Simulation summary

* hexagonal La2O3 in P-3m1, N on O's site next to Zr on La's site, charge +1, spin 1/2, on the O site with 6 La at a mean 2.73 Å, about C1 symmetry, nucleus: La with 7 O at 2.35 to 2.79 Å, 4.85 Å from the atom with the most spin: HSE06 hybrid DFT (remark: this charge is never the stable one; the isotropic part lacks core polarization) isotropic ¹³⁹La hyperfine coupling a 9.49 MHz, axial ¹³⁹La hyperfine coupling b (A∥ = a + 2b) 1.43 MHz